DFT results

crystal & space group & method & result \\
\hline
LaCeFe2O6 & Pmc21 & HSE & maximum local moment m$_{max}$ 3.97 Bohr magnetons; μ$_{0M}$ 0.00 T \\
FeNbO$_{4}$ & C2/m & r2SCAN+U & magnetization M 0.0 μB/atom \\
Ce$_{2}$FeReN$_{6}$ & P2$_{1}$/c & r²SCAN & incompressibility 191 GPa \\
La$_{3}$MnBi$_{5}$ & P6$_{3}$/mcm & GGA-PBE & formation energy -0.6 eV atom⁻¹ \\
Sr$_{4}$Cu$_{3}$ScO$_{8}$ & P4/mnc & r²SCAN & calculated bandgap 0.9 eV \\
Th$_{3}$Pt$_{3}$Sb$_{4}$ & I$\bar{4}$3d & HSE & calculated bandgap 1.4 eV \\
NaLaFe4P4 & P4/mmm & r2SCAN+rVV10 & calculated density 5.17 g/cc; formation energy with respect to competing phases 34 meV atom⁻¹; cohesive energy 4.60 eV atom⁻¹; DOS at the Fermi level 0.18 per eV per atom \\
Li$_{4}$Ba$_{3}$Ge$_{2}$N$_{6}$ & C2/m & r2SCANh & volume 14 Å³ per atom \\